Calculated properties

Crystal; Space group; Method; Remark; Highest-frequency Γ mode without LO–TO splitting [cm^-1]
BaLaAu2As2; P-3m1; DFT (PBEsol); without LO-TO splitting; 175